First-principles data

Cd5STe4 (Cm), neutral Cd vacancy (site 3 of 5), 30-atom cell, from the pure elements; r2SCAN+D4; formation energy: 2.91 eV
Ce-Ru-Sn compound CeRuSn (C2/m), (001) slab, 19.2 Å thin film; DFT (r2SCAN); mean distance to the nearest neighbour: 2.391 Å; distance between the film's outermost nuclei: 17.50 Å; shortest distance between two atoms: 2.139 Å
tantalum molybdenum nitride TaMoN (P4/nmm), vanadium-for-Ta substitution, 1 out of 8; DFT (r2SCAN); density of states within about 0.4 eV of the Fermi level: 0.295 states/eV per atom
Pb3Sn3SeTe5 (P2/m), (110) surface, 7.7 Å film; HISS; calculated smallest direct gap: 1.152 eV